FeCoAlSi (space group F$\bar{4}$3m)
functional: r2SCAN
remark: metallic, and in good metals electrons carry most of the heat
Pugh's ductility index (B/G): 1.57
compressional wave velocity: 7.76 km s⁻¹
transverse wave speed c$_T$: 4.56 km s⁻¹
average sound velocity: 5.05 km s⁻¹
Debye temperature (Θ$_D$): 683 K
κ$_{min}$: 1.9 W m⁻¹ K⁻¹

CaThP$_2$ (space group R$\bar{3}$m)
functional: r²SCAN+rVV10
Pugh's ductility index (B/G): 1.54
compressional wave velocity: 5.08 km s⁻¹
transverse wave speed c$_T$: 3.00 km s⁻¹
average sound velocity: 3.32 km s⁻¹
Debye temperature (Θ$_D$): 336 K
κ$_{min}$: 0.71 W m⁻¹ K⁻¹

La$_2$AgZn$_3$Ga$_4$ (space group P$\bar{4}$m2)
functional: r2SCAN
remark: metallic, and in good metals electrons carry most of the heat
Pugh's ductility index (B/G): 1.81
compressional wave velocity: 4.41 km s⁻¹
transverse wave speed c$_T$: 2.49 km s⁻¹
average sound velocity: 2.77 km s⁻¹
Debye temperature (Θ$_D$): 304 K
κ$_{min}$: 0.71 W m⁻¹ K⁻¹

Na$_6$CdBr$_6$Cl$_2$ (space group Fm$\bar{3}$m)
functional: r²SCAN+rVV10
Pugh's ductility index (B/G): 1.65
compressional wave velocity: 3.41 km s⁻¹
transverse wave speed c$_T$: 1.98 km s⁻¹
average sound velocity: 2.19 km s⁻¹
Debye temperature (Θ$_D$): 221 K
κ$_{min}$: 0.47 W m⁻¹ K⁻¹

ZnMo$_2$O$_4$ (space group Fd$\bar{3}$m)
functional: r²SCAN+U
Pugh's ductility index (B/G): 4.04
compressional wave velocity: 5.96 km s⁻¹
transverse wave speed c$_T$: 2.57 km s⁻¹
average sound velocity: 2.91 km s⁻¹
Debye temperature (Θ$_D$): 378 K
κ$_{min}$: 1.2 W m⁻¹ K⁻¹

MnPd$_2$Ag (space group P4/mmm)
functional: r2SCAN
remark: metallic, and in good metals electrons carry most of the heat
Pugh's ductility index (B/G): 3.08
compressional wave velocity: 4.41 km s⁻¹
transverse wave speed c$_T$: 2.10 km s⁻¹
average sound velocity: 2.36 km s⁻¹
Debye temperature (Θ$_D$): 282 K
κ$_{min}$: 0.77 W m⁻¹ K⁻¹

Ca$_4$Mg$_3$ (space group R$\bar{3}$)
functional: r2SCAN
remark: metallic, and in good metals electrons carry most of the heat
Pugh's ductility index (B/G): 2.16
compressional wave velocity: 4.84 km s⁻¹
transverse wave speed c$_T$: 2.59 km s⁻¹
average sound velocity: 2.89 km s⁻¹
Debye temperature (Θ$_D$): 269 K
κ$_{min}$: 0.54 W m⁻¹ K⁻¹

Mn$_6$RuRh (space group P4/mmm)
functional: r2SCAN
remark: metallic, and in good metals electrons carry most of the heat
Pugh's ductility index (B/G): 1.70
compressional wave velocity: 5.30 km s⁻¹
transverse wave speed c$_T$: 3.04 km s⁻¹
average sound velocity: 3.38 km s⁻¹
Debye temperature (Θ$_D$): 417 K
κ$_{min}$: 1.1 W m⁻¹ K⁻¹

Sr2Rh3O8 (space group C2/m)
functional: r2SCAN
Pugh's ductility index (B/G): 3.02
compressional wave velocity: 5.65 km s⁻¹
transverse wave speed c$_T$: 2.71 km s⁻¹
average sound velocity: 3.05 km s⁻¹
Debye temperature (Θ$_D$): 380 K
κ$_{min}$: 1.1 W m⁻¹ K⁻¹

BaCu2Zn5 (space group Immm)
functional: r2SCAN
remark: metallic, and in good metals electrons carry most of the heat
Pugh's ductility index (B/G): 2.37
compressional wave velocity: 3.37 km s⁻¹
transverse wave speed c$_T$: 1.75 km s⁻¹
average sound velocity: 1.96 km s⁻¹
Debye temperature (Θ$_D$): 221 K
κ$_{min}$: 0.55 W m⁻¹ K⁻¹

BiMnSn$_2$Se$_5$ (space group Cmc2$_1$)
functional: r²SCAN+rVV10
remark: metallic, and in good metals electrons carry most of the heat
Pugh's ductility index (B/G): 2.40
compressional wave velocity: 2.42 km s⁻¹
transverse wave speed c$_T$: 1.25 km s⁻¹
average sound velocity: 1.40 km s⁻¹
Debye temperature (Θ$_D$): 139 K
κ$_{min}$: 0.31 W m⁻¹ K⁻¹

Li$_{14}$P$_2$O$_3$N$_6$ (space group P$\bar{3}$)
functional: r2SCAN
Pugh's ductility index (B/G): 1.19
compressional wave velocity: 9.23 km s⁻¹
transverse wave speed c$_T$: 5.81 km s⁻¹
average sound velocity: 6.39 km s⁻¹
Debye temperature (Θ$_D$): 924 K
κ$_{min}$: 2.7 W m⁻¹ K⁻¹

Y$_2$RhB$_{10}$ (space group Pbam)
functional: r2SCAN
remark: metallic, and in good metals electrons carry most of the heat
Pugh's ductility index (B/G): 1.71
compressional wave velocity: 8.45 km s⁻¹
transverse wave speed c$_T$: 4.84 km s⁻¹
average sound velocity: 5.38 km s⁻¹
Debye temperature (Θ$_D$): 738 K
κ$_{min}$: 2.1 W m⁻¹ K⁻¹

YPd2In2 (space group P21/m)
functional: r2SCAN
remark: metallic, and in good metals electrons carry most of the heat
Pugh's ductility index (B/G): 2.68
compressional wave velocity: 4.18 km s⁻¹
transverse wave speed c$_T$: 2.09 km s⁻¹
average sound velocity: 2.34 km s⁻¹
Debye temperature (Θ$_D$): 252 K
κ$_{min}$: 0.61 W m⁻¹ K⁻¹

Np2Pt2In (space group P4/mbm)
functional: r2SCAN
remark: metallic, and in good metals electrons carry most of the heat
Pugh's ductility index (B/G): 2.80
compressional wave velocity: 3.27 km s⁻¹
transverse wave speed c$_T$: 1.61 km s⁻¹
average sound velocity: 1.81 km s⁻¹
Debye temperature (Θ$_D$): 189 K
κ$_{min}$: 0.45 W m⁻¹ K⁻¹

MnNiSb2 (space group P-3m1)
functional: r2SCAN
remark: metallic, and in good metals electrons carry most of the heat
Pugh's ductility index (B/G): 1.92
compressional wave velocity: 4.15 km s⁻¹
transverse wave speed c$_T$: 2.30 km s⁻¹
average sound velocity: 2.57 km s⁻¹
Debye temperature (Θ$_D$): 285 K
κ$_{min}$: 0.68 W m⁻¹ K⁻¹

Ge2HoRu2 (space group I4/mmm, #139)
functional: r2SCAN
remark: metallic, and in good metals electrons carry most of the heat
Pugh's ductility index (B/G): 2.31
compressional wave velocity: 4.94 km s⁻¹
transverse wave speed c$_T$: 2.59 km s⁻¹
average sound velocity: 2.90 km s⁻¹
Debye temperature (Θ$_D$): 332 K
κ$_{min}$: 0.84 W m⁻¹ K⁻¹

C14H28CoN2O16P4 (space group P-1)
functional: r²SCAN+rVV10
Pugh's ductility index (B/G): 1.89
compressional wave velocity: 4.10 km s⁻¹
transverse wave speed c$_T$: 2.29 km s⁻¹
average sound velocity: 2.54 km s⁻¹
Debye temperature (Θ$_D$): 362 K
κ$_{min}$: 1.1 W m⁻¹ K⁻¹

CeIr3B2 (space group P6/mmm)
functional: r2SCAN
remark: metallic, and in good metals electrons carry most of the heat
Pugh's ductility index (B/G): 2.06
compressional wave velocity: 5.33 km s⁻¹
transverse wave speed c$_T$: 2.89 km s⁻¹
average sound velocity: 3.23 km s⁻¹
Debye temperature (Θ$_D$): 403 K
κ$_{min}$: 1.1 W m⁻¹ K⁻¹

Ti2S3 (space group Cc)
functional: r2SCAN
remark: metallic, and in good metals electrons carry most of the heat
Pugh's ductility index (B/G): 1.35
compressional wave velocity: 6.66 km s⁻¹
transverse wave speed c$_T$: 4.07 km s⁻¹
average sound velocity: 4.50 km s⁻¹
Debye temperature (Θ$_D$): 515 K
κ$_{min}$: 1.2 W m⁻¹ K⁻¹

Mg11Ir2 (space group I-43m)
functional: r2SCAN
remark: metallic, and in good metals electrons carry most of the heat
Pugh's ductility index (B/G): 1.75
compressional wave velocity: 5.02 km s⁻¹
transverse wave speed c$_T$: 2.86 km s⁻¹
average sound velocity: 3.18 km s⁻¹
Debye temperature (Θ$_D$): 354 K
κ$_{min}$: 0.84 W m⁻¹ K⁻¹

Li$_2$BeCl$_4$ (space group Pnma)
functional: r2SCAN
Pugh's ductility index (B/G): 1.66
compressional wave velocity: 4.79 km s⁻¹
transverse wave speed c$_T$: 2.77 km s⁻¹
average sound velocity: 3.07 km s⁻¹
Debye temperature (Θ$_D$): 344 K
κ$_{min}$: 0.81 W m⁻¹ K⁻¹

La$_3$As$_2$S (space group Immm)
functional: r²SCAN+rVV10
remark: metallic, and in good metals electrons carry most of the heat
Pugh's ductility index (B/G): 1.69
compressional wave velocity: 4.81 km s⁻¹
transverse wave speed c$_T$: 2.77 km s⁻¹
average sound velocity: 3.07 km s⁻¹
Debye temperature (Θ$_D$): 301 K
κ$_{min}$: 0.62 W m⁻¹ K⁻¹

TaWSi$_4$ (space group C2/m)
functional: r2SCAN
remark: metallic, and in good metals electrons carry most of the heat
Pugh's ductility index (B/G): 1.20
compressional wave velocity: 6.86 km s⁻¹
transverse wave speed c$_T$: 4.31 km s⁻¹
average sound velocity: 4.75 km s⁻¹
Debye temperature (Θ$_D$): 587 K
κ$_{min}$: 1.5 W m⁻¹ K⁻¹